Compound, Symmetry, System, Theory, Remark, Result
NiSeO3, Pnma, -4.5% biaxial strain in the (001) plane, MACE-MPA-0 (machine-learned potential), not the ground state, strain energy 28.08 meV/atom; ⟨σ∥⟩ (tension positive) -9.056 GPa
BaIrPtO6, P312, "+1% (0001) biaxial strain, out-of-plane dimension fixed", MACE-MPA-0 (machine-learned potential), -, strain energy 2.303 meV/atom; ⟨σ∥⟩ (tension positive) 2.282 GPa
W2CrSe4Te2, P3m1, biaxially strained by +0.75% in the (0001) plane, r2SCAN+rVV10, -, strain energy 1.516 meV/atom; ⟨σ∥⟩ (tension positive) 1.482 GPa
AuCoO2, P63/mmc, "ε_[0001] = -1.5%, uniaxial", r²SCAN, -, strain energy 2.953 meV/atom; uniaxial tensile stress (negative in compression) -5.802 GPa
ordered Sn0.5Ge0.5Se0.5Te0.5, R3m, "uniaxially strained by +3% along [0001], zero transverse strain", rVV10, -, strain energy 2.919 meV/atom; uniaxial tensile stress (negative in compression) 1.020 GPa
SnMo3S7Te, P3m1, +1.5% [1-100]/[0001] shear strain, rev-vdW-DF2, -, strain energy 0.055 meV/atom; shear stress σs 0.096 GPa
WCl6, R-3, +6.75% shear strain between [1-100] and [11-20], rev-vdW-DF2, -, strain energy 2.682 meV/atom; shear stress σs 0.498 GPa
ordered Pb2SnS1.5Se1.5, Cm, biaxially strained by -1% in the (100) plane, PET-OMAD-S (machine-learned potential), -, strain energy 0.892 meV/atom; ⟨σ∥⟩ (tension positive) -0.532 GPa
CoNi3Si4, Pmc21, biaxially strained by -1.5% in the (001) plane, r²SCAN, doubtful, strain energy 4.349 meV/atom
C10H8Br2F2Sb2Pt, P-1, -1% biaxial strain in the (100) plane, rVV10, -, strain energy 0.296 meV/atom; ⟨σ∥⟩ (tension positive) -0.343 GPa
LaAsO4, I41/amd, "-3% biaxial strain in the (001) plane, other dimensions held", HSE, doubtful: two programs disagree under PBEsol, strain energy 23.11 meV/atom
1T-platinum disulphide, -, +3.38% [1-100]/[0001] shear strain, r2SCAN+D3(BJ)-ATM, -, strain energy 1.265 meV/atom; shear stress σs 0.605 GPa
ordered Ga0.75Al0.25As0.75Sb0.25, R3m, "+2.4% (0001) biaxial strain, out-of-plane dimension fixed", r²SCAN, -, strain energy 13.56 meV/atom; ⟨σ∥⟩ (tension positive) 3.608 GPa
C10H4Cl5NO2S, P-1, "ε_[001] = -3%, uniaxial", rVV10, -, strain energy 0.457 meV/atom; uniaxial tensile stress (negative in compression) -0.335 GPa
ordered Ag2Sn0.5Si0.5STe2, Cm, "ε_[010] = +3.6%, uniaxial", SevenNet-l3i5 (machine-learned potential), doubtful: it relaxed to a cell whose proportions differ from the given one's by over 8%, strain energy 2.058 meV/atom; uniaxial tensile stress (negative in compression) 0.662 GPa
Li2SrNb2O7, I4/mmm, biaxially strained by +0.5% in the (001) plane, PET-MAD-S 1.6 (machine-learned potential), -, strain energy 0.583 meV/atom; ⟨σ∥⟩ (tension positive) 1.589 GPa
CsRb2CdF5, Immm, biaxially strained by -2.25% in the (100) plane, GGA-PBEsol, -, strain energy 6.091 meV/atom; ⟨σ∥⟩ (tension positive) -1.908 GPa
LuZnPO, R-3m, "ε_[0001] = +1.2%, uniaxial", r²SCAN, -, strain energy 1.188 meV/atom; uniaxial tensile stress (negative in compression) 2.139 GPa
B7N5P2, R3m, biaxially strained by -1.5% in the (11-20) plane, SevenNet-0 (machine-learned potential), -, strain energy 5.923 meV/atom; ⟨σ∥⟩ (tension positive) -8.633 GPa
parkerite-type Pd3Bi2Se2, -, "uniaxially strained by +1.5% along [001], zero transverse strain", PET-MAD-S 1.6 (machine-learned potential), -, strain energy 1.048 meV/atom; uniaxial tensile stress (negative in compression) 0.966 GPa
lonsdaleite elemental silicon, -, +0.75% [11-20]/[0001] shear strain, Stillinger-Weber (force field), -, strain energy 0.154 meV/atom; shear stress σs 0.329 GPa
HfZrPdS6, P1, biaxially strained by -2% in the (010) plane, SevenNet-l3i5+D3(BJ) (machine-learned potential), -, strain energy 7.712 meV/atom; ⟨σ∥⟩ (tension positive) -3.104 GPa
MnFe14Al, Cmmm, +1.5% uniaxial strain along [001], MACE-MPA-0 (machine-learned potential), -, strain energy 1.893 meV/atom; uniaxial tensile stress (negative in compression) 3.463 GPa
calcium selenite (CaSeO3), P21/c, biaxially strained by -0.75% in the (010) plane, MACE-MPA-0 (machine-learned potential), -, strain energy 0.502 meV/atom; ⟨σ∥⟩ (tension positive) -0.725 GPa
ordered In0.375Ga0.625Sb0.625As0.375, Pmm2, biaxially strained by +1% in the (100) plane, vdW-DF2, -, strain energy 1.438 meV/atom; ⟨σ∥⟩ (tension positive) 0.731 GPa
HgAsSb, P3m1, biaxially strained by +2% in the (0001) plane, SevenNet-0+D3(BJ) (machine-learned potential), -, strain energy 2.316 meV/atom; ⟨σ∥⟩ (tension positive) 0.732 GPa
europium hydride chloride (EuHCl), P4/nmm, "ε_[110] = -1%, uniaxial", PET-OMat-S (machine-learned potential), -, strain energy 0.395 meV/atom; uniaxial tensile stress (negative in compression) -0.687 GPa
YAgSn, P63mc, biaxially strained by +1.2% in the (0001) plane, SevenNet-0 (machine-learned potential), -, strain energy 2.668 meV/atom; ⟨σ∥⟩ (tension positive) 1.442 GPa
TiV3C3, R3m, -3% biaxial strain in the (0001) plane, CHGNet 0.3.0 (machine-learned potential), -, strain energy 18.77 meV/atom; ⟨σ∥⟩ (tension positive) -10.07 GPa
SrPtCuGa2, P4/nmm, biaxially strained by +1.5% in the (001) plane, PET-MAD-S 1.6 (machine-learned potential), -, strain energy 2.288 meV/atom; ⟨σ∥⟩ (tension positive) 1.275 GPa
La6IrO12, R-3, "+3% biaxial strain in the (0001) plane, other dimensions held", SevenNet-l3i5+D3(BJ) (machine-learned potential), -, strain energy 22.37 meV/atom; ⟨σ∥⟩ (tension positive) 6.966 GPa
Ti2AlC MAX phase, P63/mmc, "ε_[0001] = -1%, uniaxial", SevenNet-l3i5 (machine-learned potential), -, strain energy 0.944 meV/atom; uniaxial tensile stress (negative in compression) -2.194 GPa